Computed values

## beta-Li2TiO3 (C2/c)
hybrid DFT (HSE06) results
theoretical Eg^dir: 4.96 eV